{"formula": "the gas-phase dissociative ionization e⁻ + Ge(SH)4 → Ge(SH)3⁺ + SH + 2 e⁻", "xc": "B2GP-PLYP-D3(BJ)//ωB97X-D3(BJ)", "remark": "not checked against measurements", "minimum energy thermochemically required for the reaction at 0 K [eV]": 10.03}
{"formula": "InGaZnO4 with an amorphous structure", "case": "O atom (bonded to 1 In, 1 Ga and 1 Zn; 3.45 Å from the defect) at an O vacancy (charge +2; the missing O was bonded to 1 Ga and 2 Zn; nearest metals Zn at 2.6 Å, Zn at 2.8 Å, Zn at 2.9 Å, Ga at 2.9 Å and Ga at 3.5 Å)", "xc": "HSE06 on r2SCAN geometries", "remark": "such values missed their lab check; a learned potential made the glass", "¹⁷O NMR quadrupolar coupling parameter C_Q [MHz]": 4.68}
{"formula": "clean β-Si3N4(0001) surface", "case": "band of the N-C stretch of CH2 bonded to C and N (mixed with the rock of CH3 bonded to C; the 3rd highest in wavenumber of 3 such; one mode per cell) at the reacting site after the step Hf(NEtMe)4 → Hf(NEtMe)3* + NEtMe*, in-plane cell area of 1.5 nm²", "xc": "DFT (PBEsol)", "remark": "such values missed their lab check in r2SCAN+rVV10; the product may have lower forms", "harmonic vibrational wavenumber ν̃ [cm^-1]": 816}
{"formula": "slab model of the monoclinic HfO2 (001) surface (P21/c, free-standing, 6 cation layers)", "case": "lattice relaxed parallel to the surface, original as-cut areas, both faces bare", "xc": "r2SCAN+rVV10", "remark": "not checked against measurements; the k-mesh can miss a band edge", "ionisation energy (mean of both faces) [eV]": 7.91, "mean of the top- and bottom-surface EAs [eV]": 3.31, "calculated E_gap (counting any surface states) [eV]": 4.60}
{"formula": "gas-phase dissociation SiEtCl⁺ → SiCl⁺ + C2H5", "xc": "ωB97M-V//ωB97X-D3(BJ)", "remark": "not checked against measurements", "dissociation energy at 0 K [eV]": 1.76}
{"formula": "pair of neutral Sn and Ta atoms in vacuum", "case": "lowest of the calculated electronic states", "xc": "scalar-relativistic r2SCAN", "energy difference ΔE between the second-lowest and lowest electronic configurations found at a separation of 2.2 Å [eV]": 0.04, "energy difference ΔE between the second-lowest and lowest electronic configurations found at a separation of 2.4 Å [eV]": 0.05}
{"formula": "amorphous InGaZnO_x (In/Ga/Zn molar ratio 10/1/1)", "case": "In atom (neighbours O at 2.11, 2.21, 2.22, 2.34 and 2.46 Å; H at 1.84 Å; nearest metal In at 3.36 Å; 1.84 Å from the defect) at an O vacancy holding two H (charge 0; as two H on metals; the missing O was bonded to 3 In; nearest metals In at 1.7 Å, In at 2.3 Å, In at 2.3 Å, In at 3.1 Å and In at 3.6 Å)", "xc": "HSE06 ΔSCF on r2SCAN geometries", "remark": "not checked against measurements; a learned potential made the glass", "In 3d core-level binding energy shift relative to the In average in the defect-free film [eV]": 0.30}
{"formula": "Mo self-diffusion along the Σ5 (310)[001] symmetric tilt grain boundary in bcc Mo", "xc": "RPBE", "remark": "the same calculation in r2SCAN missed its lab check", "Q = E_f + Em along [001] (E_f = 0 if no defect must form) [eV]": 2.05, "Q = E_f + Em along [1-30] (E_f = 0 if no defect must form) [eV]": 2.90, "activation energy in the easiest direction minus the bulk value [eV]": -1.90}
{"formula": "bare W(110)", "case": "reaction Ru(EtCp)2 → C14H17Ru* + H* (by C-H scission; Ru(EtCp)2 = bis(ethylcyclopentadienyl)ruthenium) at a full inhibitor layer of butanethiol (bound by BuSH → C4H9* + S* + ½ H2; 2.7 per nm²), 1.48 nm² cell", "xc": "r2SCAN+rVV10", "remark": "not checked against measurements; the inhibitors move aside, over an unknown barrier", "energy change of reaction from isolated reactants to adsorbed products [eV]": -0.13}
{"formula": "H_i defect in amorphous In-Zn oxide, cation ratio In:Zn = 2:1", "case": "168-atom model no. 3", "xc": "DD-PBE0 + transition-state theory with r2SCAN prefactors", "remark": "a learned potential made the glass; the activation energy is too high, to judge by measurements", "effective activation energy of defect diffusion, charge state +1, 100 to 400 °C [eV]": 1.63, "lg(D0 / cm² s⁻¹), charge state +1, Arrhenius fit over 100–400 °C": -2.0}
{"formula": "a-Al2O3 slab with 7.2 surface OH per nm²", "case": "reaction OH* + BuCCH → C6H9* + H2O (BuCCH = 1-hexyne), supercell area 1.11 nm², p_gas = 10 Pa", "xc": "transition-state theory on r2SCAN+rVV10", "remark": "this method missed its lab check on sticking probabilities; one patch of a glass that a learned potential made; the slab has a lower form", "base-10 logarithm of the reverse rate coefficient in s⁻¹ at 250 °C": 12.0, "decadic logarithm of the reaction probability per incident molecule at 250 °C": -14.7}
{"formula": "rhombohedral InGaZnO4 (R3m) with Sb substituting for 25% of the In (3.1×10²¹ dopants per cm³)", "case": "crystalline, Ga and Zn in distinct layers, ordered neutral dopants, lattice constants fixed at pristine r2SCAN values, SOC neglected", "xc": "DFT (r2SCAN)", "remark": "not checked against measurements; one dopant per cell can't show mixed charge states", "ratio of free-carrier concentration in the host bands to dopant concentration": 0.00}
{"formula": "clean (110)-oriented RuAl surface", "case": "C atom (in C8H10O2Ru; bonded to 3 H and C; one of 2 alike) of reacted tricarbonyl(2,3-dimethylbutadiene)ruthenium (split into C8H10O2Ru (on Al and Ru) and CO (on Ru)), 1.00 nm⁻² coverage", "xc": "RPBE ΔSCF on r2SCAN+rVV10 geometries", "remark": "its lab check passed, but had no case like this; other products may be lower; a charge-transfer final state, so the main line may lie higher", "C 1s core-level binding energy relative to EF (calibrated against one experimental peak) [eV]": 284.70}
{"formula": "pyridine on clean Ni(111)", "case": "not dissociated, surface concentration 1.20E14 cm-2", "xc": "r2SCAN+rVV10", "net QTAIM charge of the adsorbate [e]": -0.53, "Φ(with adsorbate) − Φ(without adsorbate) [eV]": -0.92, "absolute value of the Hirshfeld magnetic moment on the adsorbate [Bohr magnetons]": 0.20}
{"formula": "gas-phase reaction MoCl5(OtBu) → MoCl5 + OtBu", "xc": "r2SCAN-D4//PBE0-D3(BJ)", "remark": "not checked against measurements", "bond dissociation enthalpy at 298 K [kJ/mol]": 219.0}
{"formula": "a-Ga-Zn-O (cation ratio Ga:Zn = 2:1)", "case": "Ga atom (bonded to 4 O at 1.80 to 1.87 Å), quenched, defect-free, sample ID 2", "xc": "HSE06 on r2SCAN geometries", "remark": "such values missed their lab check; a learned potential made the glass", "⁷¹Ga quadrupolar coupling constant C_Q [MHz]": -15.5}